Crystal; Space group; experiment; Method; Remark; E_f [eV/atom]
Sr2ZrHfO6; P4/mmm, tetragonal; -; GGA-PBE; -; -3.32
Pb2CuTeO6; Fm-3m, cubic; -; GGA-PBEsol; -; -0.98
MnNiP2S6; C2, monoclinic; -; vdW-DF-C09; doubtful: it includes the strain energy of another functional's geometry; -0.44
Cu6InSn; P4/mmm, tetragonal; -; BLYP; -; 0.12
Co3NiSb3As5; Pm, monoclinic; -; PET-OMat-S (machine-learned potential); -; -0.20
HfZrS3Se; P3m1; -; PBE+D3(BJ); -; -1.60
CoMn; C2/m, monoclinic; -; GGA-PBE; -; 0.08
NaTaS3; Amm2, orthorhombic; -; PET-OMat-S (machine-learned potential); -; -0.88
ZrTi3Si4; Pmmm; -; GGA-PBEsol; -; -0.60
Nb3AsP2; Cc, monoclinic; -; LDA; -; -1.00
In3Ga2Al2P7; R3m, rhombohedral; -; LDA; -; -0.35
Sr2NF; R-3m, rhombohedral; -; GGA-PBE; -; -1.86
Fe2Co3Pt; Cmmm; -; PET-OMat-S (machine-learned potential); -; -0.03
ZrTi3VN5; I4mm, tetragonal; -; RPBE; doubtful: it includes the strain energy of another functional's geometry; -1.57
NaSi5; P-421m, tetragonal; -; r²SCAN; -; 0.16
Cd3RhCrO6; R-3c, rhombohedral; -; PBE+U; -; -1.44
Hg4S2SeTe; P3m1, trigonal; -; PET-MAD-S 1.6 (machine-learned potential); -; -0.20
Mg2HgZnTe4; R3m, rhombohedral; -; GGA-PBE; -; -0.58
cubic perovskite CsGeI3; -; -; AM05; -; -1.17
GeSi3O8; P-4m2, tetragonal; -; SevenNet-0 (machine-learned potential); -; -2.51
CoP; P63/mmc, hexagonal; CoP (orthorhombic, Pnma): formation enthalpy -30 kcal/mol (298 K); GGA-PBEsol; -; -0.60
Fe6CoNi; Amm2, orthorhombic; -; GGA-PBE; doubtful: it includes the strain energy of another functional's geometry; 0.01
Li4CdGeO4; C2/m; -; GGA-PBEsol; -; -1.40
CrVAs2; P-3m1, trigonal; -; GGA-PBE; doubtful: it includes the strain energy of another functional's geometry; -0.28
CoFePtNi; Pmmm, orthorhombic; -; LDA; -; -0.09
Sb2Se3; Pnma, orthorhombic; formation enthalpy -30.5 kcal/mol (298 K, high-temperature calorimetry); LDA; doubtful: it includes the strain energy of another functional's geometry; -0.24
Al3P2As; P3m1, trigonal; -; PBEsol+D3(BJ); -; -0.46
Hf2RuNiSi2; R-3m, rhombohedral; -; GGA-PBEsol; -; -0.39
Mg3SeTe2; P63mc, hexagonal; -; SevenNet-l3i5 (machine-learned potential); -; -0.99
ZnSnO2; P4mm; -; rev-vdW-DF2; -; -1.27
Co4Ni3Cu; Pmmm; -; WC; doubtful: it includes the strain energy of another functional's geometry; 0.08
FeZnO2; P-6m2, hexagonal; -; GGA-PBEsol; not the ground state; -1.08